Calculated properties

DFT-r2SCAN predicts that ZrSnSe4 (P2/m) (remark: doubtful: it includes the strain energy of another functional's geometry) has an E_form of -0.92 eV/atom. optB88-vdW predicts that the (010) surface plane of ordered TaAs₀.₅P₀.₅ (Imm2) (5.0 Å thick film) (remark: doubtful: it includes the strain energy of another functional's geometry) has a γ_surf of 2.76 J/m2. PBE+D3(BJ) predicts that ZrTe₂ (P3̄m1) has an electronic density of states near the Fermi level (within about 0.2 eV) of 0.338 states/eV per atom and a Fermi-surface average of v_F of 5.424 10⁵ m/s. RPBE predicts that Pd₂PtNi₃Ge₂Si (Pm) has an E_form of -0.44 eV/atom. rev-vdW-DF2 predicts that the (010) surface plane of Ge₅C₃ (Cm) (6.7 Å thick film) has an ionization energy of 4.66 eV. DFT-PBE predicts that the (001) surface plane of CuAuSn (I4/mmm) (13.0 Å thick film) has an electronic density of states near the Fermi level (within about 0.2 eV) of 0.340 states/eV per atom. DFT-r2SCAN gives a neutral missing O atom in spinel Zn₂SnO₄ (Fd3̄m) (simulation box of 28 atoms) an average outward relaxation of the first-neighbor shell around the defect of 0.045 angstrom and a largest host-atom relaxation distance of 0.222 angstrom. DFT-r2SCAN predicts that MoAl₅ (P1̄) has an a-axis lattice constant of 4.904 angstrom, a b of 4.904 angstrom and a c of 9.178 angstrom. PET-OMAD-S (machine-learned potential) gives the (110) surface of zinc-blende BP (F-43m) (9.6 Å film) a γ_surf of 2.25 J/m2. DFT-PBEsol gives Pb2SSe (R-3m) (remark: doubtful: it includes the strain energy of another functional's geometry) an E_form of -0.54 eV/atom. r2SCANh predicts that a neutral missing Ga atom in ordered Ga₀.₅Al₀.₅P₀.₅As₀.₅ (Pmm2) (simulation box of 32 atoms) (remark: doubtful: the moment doesn't fit the electron count, so bands are partly filled on this k-mesh) has a calculated widest DOS gap near the Fermi level E_F of 1.480 eV, a calculated E_LUMO − E_HOMO of 0.000 eV, a total magnetic moment per cell of 0.500 Bohr magnetons and a maximum local spin moment of 0.065 Bohr magnetons. DFT-PBEsol gives Ti₄CSe (F222) a volume of 16.2 Å³ per atom. DFT-r2SCAN predicts that the (100) surface of Mo2AsP (Pmn21) (9.8 Å film) has an electronic density of states near the Fermi level (within about 0.2 eV) of 0.568 states/eV per atom. DFT-PBEsol predicts that the (010) surface plane of TiTaSi₂ (P6̄m2) (5.8 Å thick film) has a ⟨d_NN⟩ of 2.522 angstrom, a slab thickness between the outermost nuclei of 4.423 angstrom and a minimum atomic pair distance r_min of 2.502 angstrom. r2SCAN+rVV10 predicts that the (010) surface plane of monoclinic ZrO₂ (7.8 Å thick film) has an electron affinity (EA) of 1.35 eV. As measured, ZrO2 (phase not stated) has an electron affinity of 2.5 eV. MACE-MPA-0 (machine-learned potential) predicts that the (001) surface plane of MgHf₂O₅ (Cmcm) (10.4 Å thick film) has a γ_surf of 1.63 J/m2. DFT-r2SCAN gives the (100) surface plane of TiAg (P4/nmm) (7.1 Å thick film) a vacuum work function of 3.54 eV. DFT-PBEsol predicts that a sheet of ordered Sn₀.₅Ge₀.₅STe₀.₅Se₀.₅ has an electronic density of states near the Fermi level (within about 0.4 eV) of 0.302 states/eV per atom. DFT-PBE gives neutral interstitial Ti in TiSiC₂ (R3m) (simulation box of 28 atoms) a calculated widest DOS gap near the Fermi level E_F of 0.425 eV and a calculated E_LUMO − E_HOMO of 0.000 eV. DFT-PBEsol predicts that a neutral Na vacancy in CsRbNaScF6 (F-43m) (40-atom cell) has an average outward relaxation of the first-neighbor shell around the defect of 0.038 angstrom and a largest host-atom relaxation distance of 0.167 angstrom. DFT-PBE predicts that Au3NbSeS3 (R3m) has a volume of 27.0 Å³ per atom. DFT-PBE predicts that the (112̄0) surface plane of InAu₂BiSb₂ (R3m) (9.3 Å thick film) has a ⟨d_NN⟩ of 2.791 angstrom, a slab thickness between the outermost nuclei of 7.280 angstrom and a minimum atomic pair distance r_min of 2.679 angstrom. vdW-DF-cx gives the (010) surface plane of NaY₂ScS₄ (C2/m) (3.9 Å thick film) (remark: doubtful: it includes the strain energy of another functional's geometry) a γ_surf of 1.14 J/m2. MS2 gives C incorporated on the P sublattice (next to 6 Al) in ScAl₂P₃ (P6̄m2) (1 out of 12) an electronic density of states near the Fermi level (within about 0.4 eV) of 0.248 states/eV per atom.